At the PBEsol level, the CaNbO$_3$ (021) surface [Pnma] shows a surface energy of 1.42 J/m². At the r²SCAN level, the V$_3$Se$_4$ (30$\bar{3}$1) surface [P6$_3$/m] shows a surface energy of 0.64 J/m². At the r²SCAN+rVV10 level, the HgInBiTe (331) surface [Cmmm] shows a surface energy of 0.23 J/m². According to r²SCAN, the (001) surface of Al2O3 [Cc] has a surface energy of 1.46 J/m². Measurements on Al2O3 (phase not stated) find a mean surface energy of 0.9 J/m². At the r²SCAN level, the ZnPtS$_2$ (102) surface [P4$_2$/mmc] shows a surface energy of 0.81 J/m². At the r²SCAN level, the (100) surface of AgCuAl2S4 [Pc] shows a surface energy of 0.55 J/m². According to r²SCAN, the (113) surface of CsBiMn4Te3 [Amm2] has a surface energy of 0.31 J/m². According to r²SCAN, the Co$_6$GaGe (21$\bar{3}$0) surface [P$\bar{6}$m2] has a surface energy of 1.57 J/m². According to r²SCAN, the IrTeO$_6$ (01$\bar{1}$2) surface [R$\bar{3}$] has a surface energy of 0.75 J/m². According to r²SCAN, the Cr$_4$InGeC$_2$ (10$\bar{1}$4) surface [P6$_3$/mmc] has a surface energy of 1.61 J/m². At the r²SCAN level, the YThCrCoSi$_4$ (105) surface [Pmmn] shows a surface energy of 1.54 J/m². According to r²SCAN, the K$_2$SrTc$_2$O$_5$F$_2$ (001) surface [I4/mmm] has a surface energy of 0.18 J/m². According to r²SCAN, the (311) surface of B4O3N2 [Fdd2] (remark: may be polar) has a surface energy of 1.68 J/m². At the PBEsol level, the Hf$_2$Co$_2$H (110) surface [Cmce] shows a surface energy of 2.02 J/m². According to r²SCAN+D4, the Ir$_2$Si$_3$Te$_3$ (10$\bar{1}$4) surface [R$\bar{3}$] has a surface energy of 1.20 J/m². According to r²SCAN+rVV10, the (001) surface of Ni4OsTa3Te4 [P2/m] (no spin) has a surface energy of 0.20 J/m². According to r²SCAN, the (100) surface of Fe2MnAl [I4/mmm] has a surface energy of 1.94 J/m². At the r²SCAN level, the (110) surface of Mn2GaGe [P4/mmm] shows a surface energy of 1.07 J/m². At the r²SCAN+rVV10 level, the Zn$_2$SnSb$_2$ (20$\bar{1}$) surface [C2/m] shows a surface energy of 0.63 J/m². According to r²SCAN+rVV10, the hexagonal barium chloride (11$\bar{2}$0) surface has a surface energy of 0.44 J/m². At the r²SCAN level, the (0001) surface of MnIr4Ge [P-3m1] shows a surface energy of 1.02 J/m². According to r²SCAN, the (01-15) surface of TiC6 [R-3m] has a surface energy of 1.04 J/m². At the r²SCAN level, the Nb$_2$W$_6$Mn (11$\bar{2}$2) surface [P$\bar{3}$m1] shows a surface energy of 3.39 J/m². At the r²SCAN level, the LiLu(NO$_3$)$_3$Cl (110) surface [P1] (remark: may be polar) shows a surface energy of 0.22 J/m².